At the DFT-r2SCAN level, orthorhombic ordered Sr₂Al₀.₅Ga₂.₅ [Amm2] shows an average distance d_avg from Al to the 2 nearest atoms of 2.543 Å.